Simulation summary

## tetragonal PtRhCo$_4$Ni$_2$Al$_8$ in I4/mmm, tetragonal
DFT (PBE) results
formation energy per atom: -0.7 eV atom⁻¹

## trigonal Cs$_3$Sn$_2$PbBr$_9$ (cesium tin lead bromide) in P-3m1, trigonal
DFT (PBE) results
formation energy per atom: -1.3 eV atom⁻¹

## monoclinic InGa$_5$As$_2$PSb$_3$ in Cm, monoclinic
DFT (PBE) results
formation energy per atom: -0.2 eV atom⁻¹

## ordered GeBiIn$_{0.5}$Ga$_{0.5}$Se$_4$, 2D sheet
DFT (PBE) results
formation energy per atom: -0.4 eV atom⁻¹

## KCaCO3F in P-6m2
SevenNet-l3i5 (machine-learned potential) results
formation energy per atom: -2.5 eV atom⁻¹

## trigonal intermetallic CuAg$_7$Cd$_4$ in P-3m1, trigonal
PET-OMat-S (machine-learned potential) results
formation energy per atom: 0.0 eV atom⁻¹

## orthorhombic Zr$_2$Ti$_2$VN$_5$ (zirconium titanium vanadium nitride) in Immm, orthorhombic
DFT (PBE) results
remark: not the ground state
formation energy per atom: -1.5 eV atom⁻¹

## monoclinic intermetallic NiAl$_2$ in C2/m, monoclinic
PET-OMat-S (machine-learned potential) results
formation energy per atom: -0.4 eV atom⁻¹

## cubic In$_3$SbS$_4$ in I-43m, cubic
PET-MAD-S 1.6 (machine-learned potential) results
formation energy per atom: -0.2 eV atom⁻¹

## monoclinic InScAl$_2$O$_6$ (indium scandium aluminum oxide) in P2$_1$/c, monoclinic
RPBE results
remark: doubtful: it includes the strain energy of another functional's geometry
formation energy per atom: -2.4 eV atom⁻¹

## monoclinic ordered Hf$_{0.5}$Zr$_{0.5}$Se$_2$ in C2/m, monoclinic, 2D sheet, 1-layer
PET-OMAD-S+D3(BJ) (machine-learned potential) results
formation energy per atom: -1.1 eV atom⁻¹

## SnGeBiSb$_3$Se$_8$, 2D sheet
DFT (LDA) results
formation energy per atom: -0.2 eV atom⁻¹

## rhombohedral CuGaPCl in R3m, rhombohedral
SevenNet-l3i5+D3(BJ) (machine-learned potential) results
formation energy per atom: -0.4 eV atom⁻¹

## Ga3Ge2 in R-3m
rev-vdW-DF2 results
remark: doubtful: it includes the strain energy of another functional's geometry
formation energy per atom: 0.1 eV atom⁻¹

## MgIr2Si in Fm-3m
optB88-vdW results
remark: doubtful: it includes the strain energy of another functional's geometry
formation energy per atom: -0.4 eV atom⁻¹

## cubic intermetallic Ti$_2$RuOs in Fm-3m, cubic
DFT (PBE) results
remark: doubtful: it includes the strain energy of another functional's geometry
formation energy per atom: -0.7 eV atom⁻¹

## Sc3In2N5 in Immm
rev-vdW-DF2 results
remark: doubtful: it includes the strain energy of another functional's geometry
formation energy per atom: -1.2 eV atom⁻¹

## tetragonal intermetallic WPt in P4/mmm, tetragonal
optB88-vdW results
formation energy per atom: -0.2 eV atom⁻¹

## Th2S3-type dititanium trioxide
DFT (LDA) results
remark: doubtful: it includes the strain energy of another functional's geometry
formation energy per atom: -3.3 eV atom⁻¹
experiment: Ti2O3 (α, R-3c): formation enthalpy -1520 kJ/mol (298 K)

## monoclinic HfZr$_2$SnSe$_8$ (hafnium zirconium tin selenide) in C2/m, monoclinic
PBE+D3(BJ) results
formation energy per atom: -1.1 eV atom⁻¹

## orthorhombic ordered Ta$_{0.5}$Nb$_{0.5}$As$_{0.5}$P$_{0.5}$ in Pmm2, orthorhombic
DFT (PBEsol) results
remark: doubtful: it includes the strain energy of another functional's geometry
formation energy per atom: -0.9 eV atom⁻¹

## hexagonal ordered LaNi$_4$Al$_{0.5}$Ga$_{0.5}$ in P-6m2, hexagonal
DFT (PBEsol) results
formation energy per atom: -0.4 eV atom⁻¹

## orthorhombic ordered Ta$_{0.5}$Nb$_{0.5}$P in Imm2, orthorhombic
PET-MAD-S 1.6 (machine-learned potential) results
formation energy per atom: -1.1 eV atom⁻¹

## BiSbTe3 in R3m
r²SCAN+rVV10 results
remark: doubtful: it includes the strain energy of another functional's geometry
formation energy per atom: -0.2 eV atom⁻¹